{"formula": "triclinic Li₂PbMnCl₆", "sg": "P1̄", "case": "120-degree spiral spin configuration", "xc": "GGA-PBEsol", "magnetic moment per atom [μB/atom]": 0.00}
{"formula": "orthorhombic FeInPb", "sg": "Ima2", "xc": "GGA-PBEsol", "magnetic moment per atom [μB/atom]": 0.68}
{"formula": "Hf2TiO5", "sg": "Cmc21", "case": "at 2 GPa", "xc": "HSE", "magnetic moment per atom [μB/atom]": 0.25}
{"formula": "monoclinic MnGeO₃", "sg": "C2/c", "case": "in the ferromagnetic phase", "xc": "HLE17", "magnetic moment per atom [μB/atom]": 1.00}
{"formula": "VF4", "sg": "P21/c", "case": "spins alternating (001) planes", "xc": "r²SCAN+D3(BJ)", "magnetic moment per atom [μB/atom]": 0.00}
{"formula": "tetragonal Ir₅Ni₄", "sg": "I4/mmm", "xc": "OFR2", "magnetic moment per atom [μB/atom]": 0.36}
{"formula": "monoclinic Fe₂CoPd₃", "sg": "P2/m", "xc": "GGA-PBEsol", "magnetic moment per atom [μB/atom]": 1.47}
{"formula": "MnAl2B2", "sg": "P4/mbm", "xc": "PBEsol+SOC", "magnetic moment per atom [μB/atom]": 0.15}
{"formula": "Sc4RuCo", "sg": "P4/mmm", "xc": "mTASK", "magnetic moment per atom [μB/atom]": 0.16}
{"formula": "Mn2CoAl3", "sg": "P4/mmm", "case": "-3% biaxial strain in the (001) plane", "xc": "rSCAN", "magnetic moment per atom [μB/atom]": 0.84}
{"formula": "tetragonal GdMnRuGe₂", "sg": "I4̄m2", "xc": "GGA-PBEsol", "magnetic moment per atom [μB/atom]": 0.86}
{"formula": "orthorhombic Fe₄Pt₃Mn", "sg": "Pmmm", "xc": "r²SCAN", "magnetic moment per atom [μB/atom]": 2.17}
{"formula": "trigonal InMnVBr₆", "sg": "P312", "xc": "r²SCAN", "magnetic moment per atom [μB/atom]": 0.78}
{"formula": "tetragonal FeAgCu₂", "sg": "I4̄m2", "xc": "r²SCAN", "magnetic moment per atom [μB/atom]": 0.81}
{"formula": "monoclinic VFe₂Pt₂", "sg": "C2/m", "xc": "r²SCAN", "remark": "doubtful", "magnetic moment per atom [μB/atom]": 0.90}
{"formula": "tetragonal GdAu₂Si₂", "sg": "P4/nmm", "xc": "HISS", "magnetic moment per atom [μB/atom]": 1.42}
{"formula": "Gd4BiSbC4", "sg": "P4/mmm", "xc": "GGA-PBEsol", "magnetic moment per atom [μB/atom]": 2.77}
{"formula": "trigonal Co₆PtGe₄", "sg": "P3m1", "case": "+3% biaxial strain in (0001), no Poisson relaxation", "xc": "GGA-PBEsol", "magnetic moment per atom [μB/atom]": 0.38}
{"formula": "monoclinic CoPd₄Ni₈", "sg": "C2/m", "xc": "GGA-PBEsol", "magnetic moment per atom [μB/atom]": 0.65}
{"formula": "tetragonal MnRh₂Cd₄", "sg": "P4/mmm", "case": "using the MnRh₂Ga₄ cell parameters", "xc": "GGA-PBEsol", "magnetic moment per atom [μB/atom]": 0.00}
{"formula": "orthorhombic FeCo₄Cu₃", "sg": "Pmmm", "case": "(100) biaxial strain, ε = +3%", "xc": "PBEsol+SOC", "magnetic moment per atom [μB/atom]": 1.16}
{"formula": "tetragonal Ti₄CrC₂N₃", "sg": "I4mm", "xc": "r²SCAN", "remark": "not the ground state", "magnetic moment per atom [μB/atom]": 0.22}
{"formula": "AlB2-type CrB2", "sg": "P6/mmm", "xc": "GGA-PBEsol", "magnetic moment per atom [μB/atom]": 0.22}
{"formula": "trigonal BaIrPtO₆", "sg": "P312", "case": "+1% biaxial strain in (0001), no Poisson relaxation", "xc": "r²SCAN+rVV10", "magnetic moment per atom [μB/atom]": 0.33}
{"formula": "trigonal W₂Re₂Se₅Te₃", "sg": "P3m1", "xc": "DFT-LDA", "magnetic moment per atom [μB/atom]": 0.00}
{"formula": "Cr5Ir", "sg": "P4/mmm", "xc": "MS2", "remark": "doubtful: the run may have ended in a false, metastable or unconverged electronic or spin state", "magnetic moment per atom [μB/atom]": 0.48}
{"formula": "orthorhombic CoCu₃", "sg": "Cmcm", "case": "parallel spin alignment", "xc": "DFT-LDA", "remark": "doubtful", "magnetic moment per atom [μB/atom]": 0.33}
{"formula": "Ag2CoSiTe4", "sg": "I-42m", "case": "+0.8% biaxial strain in the (001) plane", "xc": "HSE", "magnetic moment per atom [μB/atom]": 0.37}
{"formula": "cubic NaAc₂FeSe₆", "sg": "Fm3̄m", "xc": "GGA-PBEsol", "magnetic moment per atom [μB/atom]": 0.24}
{"formula": "tetragonal CoNi₁₂Li₃", "sg": "P4/mmm", "xc": "HSE", "magnetic moment per atom [μB/atom]": 0.63}
{"formula": "tetragonal UNCl", "sg": "P4/nmm", "case": "under uniaxial strain of +2% in the [001] direction", "xc": "LDA+U", "magnetic moment per atom [μB/atom]": 0.67}
{"formula": "Y2VNiO6", "sg": "R-3", "xc": "HSE", "magnetic moment per atom [μB/atom]": 0.30}